DFT results

| Formula | Case | Method | Result |
|---|---|---|---|
| Zr2SnPtSe8 | freestanding sheet | HSE06 hybrid DFT | E_vac − E_VBM 5.88 eV |
| α-gallium telluride | freestanding sheet, 1 layer thick | PBE+rVV10L | electron affinity 3.58 eV |